AlH(CH3)2 adsorbed on Al-terminated RuAl(100) precovered with 1.9 chd per nm², 1.61 nm² cell, chd: 1,3-cyclohexadiene; rev-vdW-DF2 (remark: this method missed its lab check on clean surfaces); adsorption energy (negative if bound) -2.06 eV
Ir(C5H7O2)3 adsorbed on Al-modified Ir(111) (11.2 Al adatoms per nm²), 1.61 nm² cell, acac: acetylacetonate; optB88-vdW//rev-vdW-DF2 (remark: the same calculation in rev-vdW-DF2 missed its lab check on clean surfaces; the surface itself rearranges; the layer rearranges into a higher form than its reference, and a lower one may exist; the search may have missed a lower arrangement of the layer); adsorption energy (negative if bound) -3.85 eV; change in adsorption energy from the clean surface (positive if weaker) -1.64 eV